Simulation summary

When BiSbTe₃ (space group P2/m) (at 1.5 GPa) is calculated with HISS+SOC (remark: doubtful: the k-points may have missed a band edge, or a crossing of bands), the computed E_g (direct) is 0.461 eV.

We ran DFT (PBEsol) on ordered W₁.₅Mo₀.₅Ru (space group P4/mmm) (on the lattice of Nb3MoRu2) and found that its ρ_0λ along c is 11.00 10⁻¹⁶ Ω m².